Calculated properties

## a-Si0.7Al0.3N1.23 deposited on GaN
r2SCAN with hybrid band edges results
remark: a learned potential made the glass
hole barrier: -0.03 eV

## film of tetragonal SnO2(101) on orthorhombic Li2PdO2(001)
r2SCAN+rVV10 results
work of separation: 1.38 J/m²
shortest distance across: 1.81 Å
interface dipole: 2.35 eV

## Pd(111)/orthorhombic perovskite-type SrSnO3(001) stack
r2SCAN+rVV10 with HSE06 band edges results
electron barrier: 0.75 eV

## film of monoclinic TiS3(10-1) on rhombohedral CuRhO2(10-14)
r2SCAN+rVV10 results
work of separation: 0.74 J/m²
shortest distance across: 2.14 Å
interface dipole: -0.51 eV

## tetragonal Si3Ge(112) [diamond structure (110)] on cubic Si(110)
r2SCAN+rVV10 with dielectric-dependent hybrid r2SCAN band edges results
remark: not checked against measurements
valence offset (film less substrate): 0.26 eV
conduction offset (film less substrate): -0.05 eV
observed: the interface of Si with Si0.75Ge0.25: conduction band offset 20 meV (Si0.75Ge0.25's edge is the higher, film, SiGe compressively strained on unstrained Si, type II, heavily doped, uncertainty at least 60 meV, X-ray photoelectron spectroscopy); the interface of Si0.75Ge0.25 with Si: valence band offset 0.13 eV (Si0.75Ge0.25's edge is the higher)

## Ca(001) on TaC(001) (rock salt structure)
r2SCAN+rVV10 results
work of separation: 1.47 J/m²
work of adhesion (at most twice the metal's surface energy): 1.10 J/m²
contact angle: 0 degrees
spacing: 2.49 Å

## Sc3FeC4/4H-SiC(0001) interface
r2SCAN with HSE06 band edges results
remark: this method failed its lab check
electron barrier: 1.44 eV
hole barrier: 1.70 eV

## crystalline MoTi deposited on a-HfSiO4, interfacial oxygen 2 nm⁻²
r2SCAN meta-GGA results
remark: a learned potential made the glass
work function of the parted electrode: 4.435 eV
unrelaxed work of separation: 2.806 J/m²

## LaRh2 on Ga2AsP(001)
r2SCAN with HSE06 band edges results
remark: this method failed its lab check
electron barrier: 0.91 eV
hole barrier: 0.90 eV

## NbRh/Ge(110) interface
r2SCAN meta-GGA results
interface energy: 0.34 J/m²

## Ta2Si on Si(111), with segregated N
r2SCAN meta-GGA results
interface energy: 1.08 J/m²

## Au(111)/V-terminated cubic perovskite-type SrVO3(001) stack
r2SCAN+rVV10 results
work of separation: 0.95 J/m²
work of adhesion (at most twice the metal's surface energy): 0.95 J/m²
contact angle: 103 degrees
spacing: 2.68 Å

## CuSe2/diamond(110) interface
r2SCAN with HSE06 band edges results
remark: this method failed its lab check
electron barrier: 3.32 eV
hole barrier: 1.98 eV

## a-Y0.6Zr0.4O1.7 deposited on GaN
r2SCAN with hybrid band edges results
remark: a learned potential made the glass
hole barrier: 1.071 eV

## Nb3Ga/Ga2AsSb(110) interface
r2SCAN meta-GGA results
interface energy: 0.59 J/m²

## AuCu on CdS(0001)
r2SCAN with HSE06 band edges results
remark: this method failed its lab check
electron barrier: 0.62 eV
hole barrier: 1.54 eV